Simulation summary

r2SCAN+SOC predicts that a substitutional Ta impurity at the Nb site in tetragonal NbRuCu [I4mm] (1 of 9 replaced) has a substitution energy of -0.22 eV.
r2SCAN gives a neutral Zr-on-Nb antisite in rhombohedral Zr2Ti2NbN5 [R3m] (periodic cell with 40 atoms) (remark: doubtful: the cells may differ in a second way, such as a distortion that only some of them made, so their differences needn't come from the stated change) a density of states within about 0.4 eV of the Fermi energy of 0.366 states/eV per atom.
HSE06 gives orthorhombic YRhGe [Pnma] (remark: doubtful: it includes the strain energy of another functional's geometry) a formation enthalpy of -1.17 eV atom⁻¹.
PBEsol predicts that a (110)-oriented orthorhombic Ta3MoSi2 surface [Fmm2] (6.5 Å thick layer) has a density of states within about 0.2 eV of the Fermi energy of 0.651 states/eV per atom.
r2SCAN predicts that hexagonal CaCo6As4 [P-6m2] has a lattice parameter along the a axis of 6.769 Å and a c of 3.607 Å.
r2SCAN+D3(BJ) predicts that a nanosheet of orthorhombic ScSeCl [Pmmn] (1L nanosheet) has an energy of cleavage of 0.26 J/m².
MS2 gives monoclinic SrYLuF8 [C2] (remark: doubtful: it includes the strain energy of another functional's geometry) a ΔE_mix vs. C2/m SrY2F8 and C2/m SrLu2F8 of 0.643 meV atom⁻¹.
r2SCAN predicts that a neutral Ta-on-Ir antisite (next to 12 Ir) in TaIr7 [Fm-3m] (32-atom cell) has a mean outward relaxation of the nearest neighbours around the defect of 0.011 Å and a largest displacement magnitude among host-lattice atoms of 0.011 Å.
r2SCAN gives a neutral In monovacancy in tetragonal ordered In0.4Ga0.6P [I-4m2] (relative to the pure elements, supercell of 30 atoms) an E_form of 4.35 eV.
PBEsol gives a neutral vanadium-on-Mn antisite in tetragonal V4W3Mn [P4/mmm] (periodic cell with 32 atoms) a density of states within about 0.4 eV of the Fermi energy of 0.777 states/eV per atom.
HSE06 gives a neutral Al vacancy (next to 4 Sb) in Ga5Al3As2Sb6 [Pm] (32-atom cell) a computed gap between the highest occupied and lowest unoccupied levels of 0.000 eV.
r2SCAN gives tetragonal MgNi2In [P4/mmm] a density of states within about 0.4 eV of the Fermi energy of 0.544 states/eV per atom.
HSE06 predicts that a (101)-oriented tetragonal ordered Ta1.5Nb0.5Mn surface [P4/mmm] (11.7 Å thick layer) has a density of states within about 0.2 eV of the Fermi energy of 0.553 states/eV per atom.
HSE06 gives orthorhombic Fe5Sb4 [Imm2] a net magnetization of 1.50 μ_B/atom.
r2SCAN+D3(BJ)-ATM predicts that the (11-20) surface of rhombohedral ScO (scandium monoxide) [R-3m] (9.8 Å thick layer) has a surface energy σ of 1.37 J/m².
r2SCAN-L predicts that a substitutional Li impurity at the Pd site in cubic PdAl [P213] (1 of 16 replaced) (remark: doubtful: it includes the strain energy of another functional's geometry) has a substitution energy of 1.08 eV.